crystal & theory & remark & static dielectric constant \\
\hline
non-crystalline Al0.58Si0.36Zr0.06O1.71 & r²SCAN & a learned potential made the glass & 7.140 \\
non-crystalline Ta0.75Ba0.25O2.125 & r²SCAN & a learned potential made the glass & 16.529 \\
non-crystalline As39Ge30Se31 & r²SCAN & a learned potential made the glass & 15.466 \\
amorphous Si88Zr12 oxynitride with 83% N & r²SCAN & a learned potential made the glass & 10.051 \\
non-crystalline Zn0.41In0.38Sn0.21O1.4 & r²SCAN & a learned potential made the glass & 16.590 \\
non-crystalline Hf0.46La0.39Ta0.15O1.88 & r²SCAN & a learned potential made the glass & 22.887 \\
non-crystalline Sn0.62In0.38O1.81 & r²SCAN & a learned potential made the glass & 16.720 \\
amorphous Hf67Al18La15 oxide & r²SCAN & a learned potential made the glass & 17.637 \\
amorphous Ge28In8Te59Se5 & r²SCAN & a learned potential made the glass & 26.466 \\
non-crystalline Ge21S37Se42 & r²SCAN & a learned potential made the glass & 6.350 \\
non-crystalline Y0.9Hf0.1O1.55 & r²SCAN & a learned potential made the glass & 18.561 \\
amorphous Ge36Se35Te29 & r²SCAN & a learned potential made the glass & 16.469 \\